Simulation summary

r²SCAN molecular dynamics predicts that the Si recoil in cubic Si (silicon) [Fd-3m] (PKA bonded to 4 Si, 144-atom supercell, T = 0 K, recoil about 3° off [210] and 38° from the direction to a bonded neighbor, impact parameter 1.4 Å with the Si atom 3.6 Å ahead) (remark: not checked against measurements; may be too low, as the damage wasn't relaxed) has a displacement threshold Td for residual damage of any type of 16.4 eV and a TDE for Frenkel pair production (PKA or any other atom) of 16.4 eV. RPBE molecular dynamics predicts that the Si recoil in Si3N4 (silicon nitride) (structure: β-Si3N4, coordination: 4 N, cell: 182 atoms, temperature: 0 K, knock-on direction: approx. 3° off one of its bond axes heading away from that neighbor, angle from direction to a bonded neighbor: 68°, angle to c axis: 87°, impact parameter: 1.4 Å to N 4.8 Å ahead) (remark: not checked against measurements) has a displacement threshold Td for residual damage of any type of 34.2 eV. r²SCAN molecular dynamics predicts that a recoiling N atom in AlN [P63mc] (wurtzite structure, bonded to 4 Al, 192-atom cell at 0 K, kicked along [-0.79 -0.21 1 -0.34], 40° from pointing at a bonded neighbour, on a line that passes 1.2 Å from the Al atom 1.5 Å ahead) (remark: not checked against measurements) has a displacement threshold Td for residual damage of any type of 28.4 eV and a TDE for Frenkel pair production (PKA or any other atom) of 28.4 eV. r²SCAN molecular dynamics gives the Si recoil in SiO2 (silica) (α-quartz structure, PKA coordinated by 4 O, 180-atom supercell, T = 0 K, recoil directed toward a bonded neighbor ~3° off that bond axis, 3° from the direction to a bonded atom and 109° from the c axis, impact parameter 0.1 Å to the O atom 1.6 Å ahead) (remark: this method missed its lab check in oxides) a displacement threshold Td for residual damage of any type of 28.4 eV and a TDE for Frenkel pair production (PKA or any other atom) of 28.4 eV. r²SCAN molecular dynamics gives a recoiling Al atom in Al2O3 (corundum structure, bonded to 6 O, 190-atom cell at 0 K, kicked along [0.57 0.43 -1 -0.31], 3° from pointing at a bonded neighbour, on a line that passes 0.1 Å from the O atom 1.9 Å ahead) (remark: this method missed its lab check in oxides) a displacement threshold Td for residual damage of any type of 37.4 eV and a TDE for Frenkel pair production (PKA or any other atom) of 37.4 eV. r²SCAN molecular dynamics predicts that the Si recoil in hexagonal SiC (silicon carbide) [P63mc] (4H phase, 192-atom simulation cell at 0 K, primary knock-on atom at one of the nonequivalent lattice sites with 4 carbon neighbours, launched roughly 3° from [10-10] and 17° from head-on with a bonded atom, its line of flight missing the carbon atom 1.8 Å ahead by 0.5 Å) (remark: not checked against measurements) has a displacement threshold Td for residual damage of any type of 23.7 eV and a TDE for Frenkel pair production (PKA or any other atom) of 26.0 eV. PBEsol molecular dynamics gives a recoiling Si atom in SiGe [F-43m] (bonded to 4 Ge, 144-atom cell at 0 K, kicked along [0.34 0.92 -1], 49° from pointing at a bonded neighbour, on a line that passes 1.0 Å from the Si atom 3.8 Å ahead) (remark: not checked against measurements) a displacement threshold Td for residual damage of any type of 15.0 eV. r²SCAN molecular dynamics predicts that the Mg recoil in cubic MgO (magnesium oxide) [Fm-3m] (T = 0 K, 184 atoms, CN = 6 (O), initial velocity along [0.39 -0.47 -1], 32° off the PKA→bonded neighbor vector, impact parameter b = 1.1 Å to O 1.8 Å ahead) (remark: this method missed its lab check in oxides) has a displacement threshold Td for residual damage of any type of 59.0 eV and a TDE for Frenkel pair production (PKA or any other atom) of 59.0 eV. r²SCAN molecular dynamics gives the O recoil in Si2N2O (disilicon dinitride oxide) (sinoite structure, c < b < a, PKA bonded to 2 Si, 200-atom supercell, 0 K, recoil along [0.34 -0.12 -1], 70° from the direction to a bonded neighbor, impact parameter 0.9 Å with the N atom 3.4 Å ahead) (remark: this method missed its lab check in oxides) a displacement threshold Td for residual damage of any type of 10.4 eV and a TDE for Frenkel pair production (PKA or any other atom) of 10.4 eV.